r2SCAN+rVV10 run on Fm-3m NbN(100)/I-42d CuAlSe2(110) (remark: this method failed a lab check: work of separation) finished: ideal work of separation (W_sep) = 0.98 J/m2
r2SCAN+rVV10 run on Fm-3m TiC(100)/Fd-3m ZnGa2O4(100) (remark: this method failed a lab check: work of separation) finished: ideal work of separation (W_sep) = 1.48 J/m2
r2SCAN+rVV10 run on CuZn(110) on BaO(001) (remark: this method failed a lab check: a work of adhesion's change between two substrates) finished: separation work = 0.79 J/m2, metal–substrate work of adhesion W_a (not exceeding 2σ_metal) = 0.79 J/m2, angle of contact = 121 deg
r2SCAN+rVV10 run on P2_13 RhSi(110)/F-43m CdS(110) (remark: this method failed a lab check: work of separation) finished: ideal work of separation (W_sep) = 1.05 J/m2
r2SCAN+rVV10 run on R-3m MgAl2Se4(0001)/P3_121 GaAsO4(0001) finished: ideal work of separation (W_sep) = 0.33 J/m2, shortest interatomic distance across the interface = 2.56 angstrom, interfacial dipole = -0.86 eV
r2SCAN+rVV10 run on I4/mmm Bi2O2Te(112) on P212121 BaSiO3(001) finished: ideal work of separation (W_sep) = 0.72 J/m2, shortest interatomic distance across the interface = 2.35 angstrom, interfacial dipole = 1.45 eV
r2SCAN+rVV10 run on P63mc ZnO(0001)A on R-3m NaScO2(0001) finished: ideal work of separation (W_sep) = 1.75 J/m2, shortest interatomic distance across the interface = 2.02 angstrom, interfacial dipole = 3.71 eV
r2SCAN+rVV10 run on Zn(0001) on Ga-terminated Ti2GaC(0001) finished: separation work = 1.82 J/m2, angle of contact = 0 deg, interface distance d_int = 2.27 angstrom